Simulation summary

HfNbCN [R3m], Zr substituting for Hf, 14.3% Zr by PBE → electronic density of states near the Fermi level (within about 0.4 eV) 0.327 states/eV per atom
Ga4AsP3 [P-43m], neutral Ga vacancy, 32-atom cell, from the pure elements by PBE → ΔEf 4.00 eV
AlGaIn2Sb4 [R3m] by MACE-MPA-0 (machine-learned potential) → minimum optical phonon frequency ω_min at the Γ point (imaginary modes negative) 30.79 cm-1
SnInAg6 [P4/mmm], Ge_In, substitution level 1/4 by PBE (remark: doubtful: it includes the strain energy of another functional's geometry) → substitution energy E_sub 0.59 eV
boron nitride (BN) [P-6m2], V_N[0] (site 2 of 2), supercell of 48 atoms by LDA (remark: doubtful: the moment doesn't fit the electron count, so bands are partly filled on this k-mesh) → total magnetic moment per cell 0.775 μ_B, largest local magnetic moment (spin contribution) 0.032 μ_B
YLa3N4 [Pm-3m] by r2SCAN (remark: doubtful: the cell and its end members may not have kept one structure) → alloy formation enthalpy from the Fm-3m parent compounds LaN and YN 64.05 meV/atom
AlNbN2 [P-3m1], V_Nb[0], biaxially strained by +2.4% in the (0001) plane (ordered-cell indices), supercell of 36 atoms by r2SCAN+D3(BJ)-ATM+SOC → electronic density of states near the Fermi level (within about 0.4 eV) 0.214 states/eV per atom
carborundum (SiC) [P3m1], (11-20) surface, 6.2 Å thin film by PBEsol → workfunction 4.94 eV; vs lab value: SiC (phase not stated): work function 3.5 eV (effective Richardson value, thermionic emission)
novgorodovaite (CaCH2O3Cl), V_Ca[0], 32-atom supercell, referenced to the pure elements by PBEsol → ΔEf 8.35 eV
MoNb(100) slab [P2/m], 9.3 Å thin film by r2SCAN → workfunction 3.70 eV
Ir2MoNbSi2 [Pmc21] by RPBE → magnetic moment per atom 0.07 μB per atom
AlCu6Ti [Pmm2], Al_Ti[0], supercell of 32 atoms by PBEsol → mean outward relaxation of the nearest neighbours around the defect -0.023 Å, maximum host-atom displacement 0.049 Å
ordered Sn0.125Ge0.75Si0.125 [P3m1], V_Sn[0], supercell of 32 atoms by r2SCAN → mean outward relaxation of the nearest neighbours around the defect -0.314 Å, maximum host-atom displacement 0.408 Å
Cd3Zn2Mg3S8 [Pm] by r2SCAN (remark: doubtful: it includes the strain energy of another functional's geometry) → ΔEf -1.14 eV/atom
hexagonal lanthanum trichloride(0001) slab [P63/m], 8.8 Å thin film by PBEsol → valence band maximum below the vacuum level 7.20 eV
Bi2Sb2SeTe5 [C2/m] by PBE+D3(BJ) → ΔEf -0.21 eV/atom